Computed values

Crystal, Space group, System, Functional, Remark, on-site IFC of Re (isotropic) [eV/Å²]
zinc-blende InP, F-43m, "Re on In's site, neutral", GGA-PBEsol, "from a small supercell, whose images affect the defect strongly", 22.1
zinc-blende GaAs, F-43m, "Re on Ga's site, neutral", GGA-PBEsol, "from a small supercell, whose images affect the defect strongly", 21.0